Crystal	Space group	Case	Method	Remark	Result
Ba5Se2S2Te	Cm	-	LAK	doubtful: it includes the strain energy of another functional's geometry	ΔE_mix vs. I4/m Ba5Se4Te and I4/m Ba5S4Te 4.062 meV/atom
intermetallic W2CoPt(100) surface	I4/mmm, no. 139	7.5 Å film	BLYP	-	work function Φ 4.31 eV
thallium zirconium sulfide (Tl4ZrS4)	C2/m, no. 12	-	DFT-LDA	-	calculated width of the largest electronic gap close to E_F 1.078 eV; calculated electronic gap between occupied and empty levels 1.078 eV
La4Ga2Al	R-3m	Sn substituting for Ga, 1 in 8	BLYP	doubtful: it includes the strain energy of another functional's geometry	substitutional energy -0.25 eV
PdIn2	I4/mcm	neutral In-on-Pd antisite, 24-atom cell, Pd-rich	rSCAN	doubtful: it includes the strain energy of another functional's geometry	formation enthalpy 2.46 eV
Ba3Sn2O7	P2/m	K substituting for Ba (8-fold site), 1 in 6	HSE	doubtful: the cell isn't fully relaxed	calculated width of the largest electronic gap close to E_F 2.579 eV; calculated electronic gap between occupied and empty levels 0.000 eV; total magnetization of the cell 1 μ_B; highest spin moment of any atom 0.434 μ_B
PbSn2S2Se	P2_1, no. 4	neutral Pb_Se, 24-atom cell, from the pure elements	HSE	doubtful: it includes the strain energy of another functional's geometry	formation enthalpy 2.81 eV
MgLaZnIn2	I-4m2	(100) surface, 6.7 Å film	HISS	-	calculated energy gap 0.00 eV
intermetallic Ca2Pd2Bi(010) surface	C2/c, no. 15	5.6 Å film	MACE-MPA-0 (machine-learned potential)	-	E_surf 0.64 J/m^2
intermetallic Sr2Mg6Zn3(10-10) surface	P-62m, no. 189	14.7 Å film	HSE	-	work function Φ 3.20 eV
tetragonal SrWO4	-	-	DD-PBE0	-	calculated width of the largest electronic gap close to E_F 7.473 eV; calculated electronic gap between occupied and empty levels 7.473 eV
Ca2TeCl2	P-3m1	-	DFT-LDA	without LO-TO splitting	highest optical phonon frequency at Γ 227 cm-1